According to DD-RSH-CAM, an Ag_i center in ferroelectric lithium tantalate in R3c (remark: this charge state isn't settled) has a distance between Ag and its nearest neighbor O in the +5 charge state of 1.96 Å, a distance between Ag and its nearest neighbor O in the +4 charge state of 1.99 Å, a distance between Ag and its nearest neighbor O in the +3 charge state of 2.15 Å, a distance between Ag and its nearest neighbor O in the +2 charge state of 2.14 Å, a distance between Ag and its nearest neighbor O in the +1 charge state of 2.20 Å and a distance between Ag and its nearest neighbor O in the 0 charge state of 2.20 Å.
At the HSE06 level, an Ag_i center in HfZrO4 (HZO) in P21 (an ordered alloy) shows a distance between Ag and its nearest neighbor O in the +3 charge state of 1.92 Å, a distance between Ag and its nearest neighbor O in the +2 charge state of 2.00 Å and a distance between Ag and its nearest neighbor O in the +1 charge state of 2.10 Å.